Formula	Symmetry	System	Functional	Remark	Result
beta-HfNBr	-	substitutional selenium on the bromine site	r2SCAN+rVV10, against HSE06's band edges	-	E_A − E_V 0.87 eV; deepest defect energy level (above the VBM or below the CBM, whichever is closer) 0.87 eV; defect-related photoluminescence (PL) peak energy 1.29 eV; classical capture barrier 0.66 eV
orthorhombic Be₃CdSe₄	Pna2₁	substitutional arsenic on the selenium site	r2SCAN+rVV10, against HSE06's band edges	-	E_A − E_V 1.00 eV; deepest defect energy level (above the VBM or below the CBM, whichever is closer) 1.00 eV; peak position of the acceptor luminescence band 2.36 eV; classical capture barrier 4.07 eV
tetragonal ordered BeTe₀.₇₅Se₀.₂₅	I-42m	substitutional antimony on the tellurium site	r2SCAN, against HSE06's band edges	-	E_A − E_V 0.85 eV; deepest defect energy level (above the VBM or below the CBM, whichever is closer) 0.85 eV; peak position of the acceptor luminescence band 1.63 eV; classical capture barrier 2.33 eV
orthorhombic InZn₂LiSe₄	Pmn2₁	substitutional sodium on the zinc site	r2SCAN, against HSE06's band edges	-	E_A − E_V 0.42 eV; deepest defect energy level (above the VBM or below the CBM, whichever is closer) 0.42 eV
tetragonal HfCu₂Rb₂Te₄	P4₂/mcm	hydrogen at an interstitial site	r2SCAN, against HSE06's band edges	-	E_A − E_V 1.05 eV; deepest defect energy level (above the VBM or below the CBM, whichever is closer) 1.00 eV
monoclinic Nb₂Cu₂TlRb₃O₂Te₆	P2₁	substitutional antimony on the tellurium site	r2SCAN, against HSE06's band edges	-	E_A − E_V 1.15 eV; deepest defect energy level (above the VBM or below the CBM, whichever is closer) 0.94 eV
monoclinic BeRbCsSiTe₄	C2	substitutional lithium on the beryllium site	r2SCAN+rVV10, against HSE06's band edges	-	E_A − E_V 0.51 eV; deepest defect energy level (above the VBM or below the CBM, whichever is closer) 0.51 eV
hexagonal Mg₃KAsTe₂	P6₃/mmc	substitutional lithium on the magnesium site	r2SCAN, against HSE06's band edges	-	E_A − E_V 0.64 eV; deepest defect energy level (above the VBM or below the CBM, whichever is closer) 0.64 eV; peak position of the acceptor luminescence band 1.65 eV; classical capture barrier 2.44 eV
WONH	P3m1	H vacancy	a hydrogen-like model (on r2SCAN+rVV10's band mass)	a hydrogen-like estimate	E_A − E_V 0.15 eV; deepest defect energy level (above the VBM or below the CBM, whichever is closer) 0.15 eV
KAlAs2S5	P1	Ge on As's site	r2SCAN, against HSE06's band edges	-	E_A − E_V 1.37 eV; deepest defect energy level (above the VBM or below the CBM, whichever is closer) 1.24 eV
rhombohedral ordered Cu₃Ta₀.₂Nb₀.₈S₄	R3m	substitutional zirconium on the niobium site	r2SCAN, against HSE06's band edges	-	E_A − E_V 0.16 eV; deepest defect energy level (above the VBM or below the CBM, whichever is closer) 0.16 eV; peak position of the acceptor luminescence band 2.48 eV; classical capture barrier 63.48 eV
orthorhombic AlSeI	Pnma	substitutional beryllium on the aluminum site	r2SCAN+rVV10, against HSE06's band edges	-	E_A − E_V 0.82 eV; deepest defect energy level (above the VBM or below the CBM, whichever is closer) 0.82 eV; classical capture barrier 0.96 eV